Simulation summary

| formula | symmetry | case | method | remark | result | experiment |
|---|---|---|---|---|---|---|
| Zn3BeTe4 | I-42m | - | G₀W₀@r²SCAN (with r²SCAN's spin-orbit coupling added) | - | calculated least direct gap by G0W0 with spin-orbit coupling 2.82 eV; calculated excess of the least direct gap over the band gap by G0W0 with spin-orbit coupling 0.00 eV | - |
| Sr2CaO3 | Fddd | - | DFT-r2SCAN | - | formation energy -3.03 eV/atom | - |
| Y2MgCu2 | No. 127 | - | DFT-r2SCAN | - | surface energy of the lowest termination of the easiest face 0.91 J/m²; work function of the lowest termination of the easiest face 3.06 eV | - |
| (CO2)(SO2F2) | No. 35 | (111) surface plane | r²SCAN+rVV10 | - | surface energy 0.11 J/m2 | - |
| ordered In0.5Ga0.5N | No. 115 | - | DFT-r2SCAN | - | formation energy -0.32 eV/atom | - |
| CsLuO2 | No. 166 | - | r²SCAN+rVV10 | - | volume 17.4 Å³/atom | - |
| gallium(II) sulfide (GaS) | No. 190 | - | rev-vdW-DF2 | - | magnetic moment 0.00 μB/atom | - |
| Mg7Br12 | R-3 | - | r²SCAN+rVV10 | - | magnetic moment 0.00 μB/atom | - |
| Lu4Zr3O10SCl2 | Pm | - | DFT-HSE06 | - | calculated least direct gap 4.57 eV | - |
| Sr3Ga2As2S2 | No. 166 | Vac_S^×, S-rich | DFT-r2SCAN | - | formation energy 5.29 eV | - |
| Ca20PbHgSn6As6Se18 | P-3m1 | - | r²SCAN+rVV10 | - | elongation of the equilibrium shape 1; flatness of the equilibrium shape 3.81; share of the equilibrium shape on its main form of face 66 %; mean surface energy of the equilibrium shape 0.49 J/m² | - |
| (10-1) K2Hf3Pd9As3P4 surface | No. 11 | - | r²SCAN+rVV10 | perhaps lowered by a distortion | surface energy 1.14 J/m2 | - |
| KPb2BiSe4 | C2/m | - | r²SCAN+rVV10 | - | volume 29.7 Å³/atom | - |
| TlAl2S3 | No. 164 | - | DFT-r2SCAN | - | magnetic moment 0.00 μB/atom | - |
| Th2BCl2 | No. 166 | - | r²SCAN+rVV10 | - | surface energy of the lowest termination of the easiest face 0.12 J/m²; work function of the lowest termination of the easiest face 4.44 eV | - |
| AgBS2 | No. 122 | - | DFT-HSE06 | - | calculated least direct gap 3.09 eV | - |
| ruthenium monophosphide (RuP) | No. 2 | - | DFT-r2SCAN | - | density 8.14 g/cm³; energy above competing phases -26 meV/atom; cohesive energy 5.47 eV/atom; states at Fermi level 0.28 per eV per atom | RuP (Pnma): density 8.194 g/cm³ (x-ray) |
| Co3NiCu8 | No. 156 | - | DFT-r2SCAN | the magnetic order is undecided | magnetic moment 0.52 μB/atom | - |
| NdCuO3 | R-3c | - | DFT-r2SCAN | 4f moments left out | magnetic moment 0.00 μB/atom | - |
| Nb7Mo2C8 | No. 12 | - | DFT-r2SCAN | - | density 7.86 g/cm³; energy above competing phases 50 meV/atom; cohesive energy 7.41 eV/atom; states at Fermi level 0.40 per eV per atom | - |
| KGaPo2 | No. 140 | elements: metals | DFT-r2SCAN | - | energy of the cheapest swap of two unlike atoms 2.70 eV | - |
| potassium heptafluoroprotactinate(V) (K2PaF7) | No. 15 | - | r²SCAN+rVV10 | - | shear modulus 16 GPa; Young's modulus 44 GPa | - |
| NiAs-type platinum monobismuthide | - | - | r²SCAN+rVV10 | - | magnetic moment 0.00 μB/atom | - |
| Zr36SiO36 | Cm | neutral O vacancy, O-rich | DFT-PBEsol | - | formation energy 4.00 eV | - |